DFT results

lone copper adatom at a B step on Cu(111) whose edge has titanium in every second site
functional: DFT (PBEsol)
remark: the added element's arrangement is assumed
distance to the closest Cu atom at the foot of the step: 2.37 Å
Bader atomic charge at the step foot: -0.18 e
absolute value of the Hirshfeld magnetic moment at the step's foot: 0.00 Bohr magnetons